Simulation summary

Formula  Symmetry  Case  Functional  Remark  Result
monoclinic zirconia  P2_1/c  C_O-N_O complex, charge +1, on the O site with 3 Zr at 2.05 to 2.16 Å, atom: Zr with 5 O at 2.11 to 2.18 Å, 1 N at 2.15 Å and 1 C at 2.34 Å, 2.2 Å from the defect  PBEsol ΔSCF on r2SCAN geometries  such values missed their lab check, which had only other elements; less sure, as charge may have moved towards the hole  Zr 3d XPS chemical shift relative to the defect-free host -0.55 eV
Hf0.5Zr0.5O2 on SiO2 (both amorphous)  -  Zr atom (bonded to 7 O at 2.03 to 2.80 Å; 4.9 Å into the amorphous Hf0.5Zr0.5O2 from the interface) in a stack  PBEsol ΔSCF on HSE06 geometries  atoms' shifts narrowly missed their lab check; one small model of the interface  Zr 3d binding energy shift relative to the average inside the amorphous Hf0.5Zr0.5O2 -0.21 eV; initial-state ΔBE(Zr 3d) vs. mean line in the a-Hf0.5Zr0.5O2 interior -0.23 eV; Zr 3d final-state shift vs. the mean BE inside the a-Hf0.5Zr0.5O2 layer 0.02 eV
ordered Hf0.5Zr0.5O2  Pc  point defect S_O, polar orthorhombic phase, Hf and Zr in alternate (001) planes, charge 0, on the O site with 2 Hf at 2.04 to 2.14 Å and 1 Zr at 2.17 Å, atom: Zr with 6 O at 2.03 to 2.34 Å and 1 S at 2.50 Å, 2.5 Å from the defect  PBEsol ΔSCF on r2SCAN geometries  such values missed their lab check, which had only other elements  Zr 3d XPS chemical shift relative to the defect-free host -0.36 eV
ZrO2 on Al2O3 (both amorphous)  -  Zr atom (bonded to 6 O at 1.97 to 2.25 Å; 6.0 Å into the amorphous ZrO2 from the interface) in a stack  r2SCAN ΔSCF on HSE06 geometries  atoms' shifts narrowly missed their lab check; one small model of the interface  Zr 3d binding energy shift relative to the average inside the amorphous ZrO2 -0.14 eV
zircon-type ZrSiO4  -  H_i-H_i complex, charge 0, atom: Zr with 8 O at 2.14 to 2.28 Å and 2 H at 2.22 Å, 2.2 Å from the defect  HSE06 ΔSCF on r2SCAN geometries  such values missed their lab check, which had only other elements  Zr 3d XPS chemical shift relative to the defect-free host 0.14 eV